DFT (r2SCAN) gives Be5TiN4 in Pbcm a shear elastic modulus of 199 GPa and a Young's modulus of elasticity of 465 GPa.

r2SCAN+rVV10 predicts that Hf3TiGe7TcF32 in Cm has a mean atomic volume of 14.9 A^3/atom.

DFT (r2SCAN) gives CrZr2V2O12 in Pbcn a B_0 of 41 GPa.

DFT (r2SCAN) predicts that Cu7Si2 in C2/c has a B_0 of 162 GPa.

r2SCAN+U predicts that the (110) surface of Ge2MoO6 in Pbcn has an E_surf of 1.07 J/m^2.

DFT (r2SCAN) predicts that a dilute Cu solute in TiWC2 in P63/mmc has an enthalpy of dissolution per Cu atom of 3.49 eV, a ΔH_sol(Cu) at saturation of 3.49 eV, a change in crystal volume on incorporating a single copper impurity of -0.1 Å3 and a change in heat of solution ΔH_sol on going from the elemental reference to saturation of 0.00 eV.

DFT (r2SCAN) predicts that Ag3AuRu2(SO4)6 in P-1 has a ρ_calc of 4.57 g cm⁻³, an E_coh per atom of 4.16 eV per atom and a density of states at the Fermi energy of 0.13 per eV per atom.

r2SCAN+rVV10 predicts that Cu3Al in Pmmn has a mean atomic volume of 11.9 A^3/atom.

DFT (r2SCAN) predicts that Sr2Ca4OF10 in R-3m has a total magnetic moment per atom of 0.00 μB per atom.

DFT (r2SCAN) gives NbAsO4 in P2_1/c an enthalpy of formation of -2.18 eV per atom.

DFT (PBEsol) predicts that CaSc2O3F in Cmcm has a B_0 of 135 GPa.

r2SCAN, averaged at 300 K, over all directions predicts that ZnBe4S5 in I-4 has an average hole effective mass of 0.76 m_0.